First-principles data

Formula & Symmetry & System & Method & Remark & Result \\
\hline
Lu-Ni-Ga compound Lu$_{3}$Ni$_{2}$Ga$_{4}$ & Pnma & - & r2SCAN & - & density 9.69 g/cm³; energy above competing phases 27 meV/atom; cohesive energy 4.41 eV/atom; states at Fermi level 0.46 per eV per atom \\
Mn-Co-Ga compound MnCo$_{2}$Ga$_{4}$ & P4/mmm & (112) face & r2SCAN & - & work function 4.62 eV \\
iron cobalt silicide (Fe$_{2}$Co$_{5}$Si) & Pbam & - & r2SCAN & - & volume 11.0 Å³ per atom \\
InNbO3 & R-3 & ion: Cu, by: interstitial, directions: 1 & r2SCAN (on a learned potential's structures, which DFT didn't relax again where its forces were small, with any size correction from that potential's own relaxations) & here with no correction for the supercell's size & migration barrier for interstitial Cu along the easiest path 0.775 eV \\